Calculated properties

SCAN predicts that Al2GaZnMg (I4mm, No. 107) has an electronic DOS in a window of about ±0.2 eV centered on the Fermi energy of 0.222 states/eV per atom.

DFT (PBEsol) gives C11b PdTi2 (under uniaxial strain of -2.25% in the [100] direction, other dimensions fixed) an electronic DOS in a window of about ±0.2 eV centered on the Fermi energy of 0.633 states/eV per atom, a mean Fermi velocity ⟨vF⟩ of 4.071 10⁵ m/s, a strain energy of 6.854 meV per atom and a longitudinal stress in uniaxial tension (+) or compression (−) of -5.766 GPa.

HISS predicts that Zr2InScB4 (Cmmm, No. 65) has an electronic DOS in a window of about ±0.2 eV centered on the Fermi energy of 0.429 states/eV per atom.

DFT (PBEsol) gives AgTi2 (I4/mmm, No. 139) (+1% uniaxial strain parallel to [100]) an electronic DOS in a window of about ±0.2 eV centered on the Fermi energy of 0.679 states/eV per atom, a mean Fermi velocity ⟨vF⟩ of 3.328 10⁵ m/s, a strain energy of 0.180 meV per atom and a longitudinal stress in uniaxial tension (+) or compression (−) of 0.885 GPa.